Simulation summary

| formula | space group | theory | lightness in the CIE L*a*b* color space | CIE a* | b* coordinate in CIELAB colour space | C* (CIELAB color) |
|---|---|---|---|---|---|---|
| AlCoMnSi | #47 | DFT (r2SCAN) | 72 | 0.00 | 2 | 2 |
| Ni₂PtSc₂ | #127 | DFT (r2SCAN) | 81 | 1 | 6 | 6 |
| AlHfZn₂Zr | #38 | DFT (r2SCAN) | 76 | 3 | -1 | 3 |
| CrFePt₂ | #119 | DFT (r2SCAN) | 82 | 0.00 | 1 | 1 |
| Au₄Y₅Zn | #123 | DFT (r2SCAN) | 71 | 1 | 8 | 8 |
| Mo₃Ti₂V₂ | #166 | DFT (r2SCAN) | 80 | 1 | 1 | 1 |
| AlGe₂Sc₃ | #71 | DFT (r2SCAN) | 72 | 5 | 0.00 | 5 |
| MoV₆ | #148 | DFT (r2SCAN) | 80 | -2 | 3 | 4 |
| HIn₂Pt₆ | #225 | DFT (r2SCAN) | 87 | -2 | 8 | 8 |
| Al₆CaY | #25 | DFT (r2SCAN) | 85 | 0.00 | 0.00 | 0.00 |
| Ca₃Ge₇Ni₂ | #65 | DFT (r2SCAN) | 78 | 5 | 4 | 7 |
| Zr2PtGe | P21/m | DFT (r2SCAN) | 73 | 0.00 | 2 | 2 |
| CoGaNiTa | #216 | DFT (r2SCAN) | 72 | 2 | -3 | 4 |
| As₃GaPd₄Sr₂ | #115 | DFT (r2SCAN) | 80 | -6 | 27 | 27 |
| CsCl-type HoZn | - | DFT (r2SCAN) | 76 | 0.00 | 2 | 2 |
| Pt₂SnSr₅ | #140 | DFT (r2SCAN) | 74 | -1 | 5 | 5 |
| ScZrNiCu | F-43m | DFT (r2SCAN) | 71 | -7 | 3 | 7 |
| Rh₃SiY₂ | #166 | DFT (r2SCAN) | 81 | 0.00 | 1 | 1 |
| AlTi₆Zn₅ | #65 | DFT (r2SCAN) | 79 | 1 | 1 | 2 |
| Ag₅Ga₂In | #71 | DFT (r2SCAN) | 91 | 0.00 | 1 | 1 |
| CuLaYZn | #216 | DFT (r2SCAN) | 74 | 6 | 0.00 | 6 |
| SrAu6Si | R-3m | DFT (r2SCAN) | 83 | -1 | 4 | 4 |
| Co₄Ge₆Sr | #121 | DFT (r2SCAN) | 79 | -2 | 4 | 4 |
| RuScZn | #74 | DFT (r2SCAN) | 81 | 1 | 3 | 3 |